DFT results

ordered BaZrSe1.5Te1.5 (space group P-6m2)
functional: GGA-PBE
formation energy: -1.37 eV per atom

BeY2As2Te (space group P-6m2)
functional: PW91
hole mass (harmonic mean over directions): 0.301 m_e

ordered Zr0.5Ti0.5O2 (space group P-4m2), at 2 gigapascals
functional: GGA-PBEsol
remark: doubtful
hole mass (harmonic mean over directions): 1.566 m_e

PtNiSn2 (space group P-3m1)
functional: PET-OMat-S (machine-learned potential)
lowest optical phonon at the zone centre (negative if imaginary): 113.7 cm⁻¹